crystal & symmetry & method & result \\
\hline
Ta-Nb-W compound Ta14NbW & Cmmm & r²SCAN & worst-axis resistivity scaling figure of merit ρ_0 × λ 8.43 ×10⁻¹⁶ Ω m² \\
Y6CO2N3 & C2/m & r²SCAN & average volume per atom 15 Å³ per atom \\